[PBEsol] GeS2 (space group P42/mnm): ρ = 3.885 g/cm^3, average nearest-neighbor distance = 2.346 Å, lattice parameter along the a axis = 5.788 Å, c = 3.490 Å, average of the 6 shortest interatomic distances from the Ge site = 2.405 Å [measured: GeS2 (orthorhombic, Fdd2): density = 2.94 g/cm³ (287 K)]
[r²SCAN] ordered In0.5Al0.5As0.5Sb0.5 (space group P3m1): mean atomic volume = 29 Å^3/atom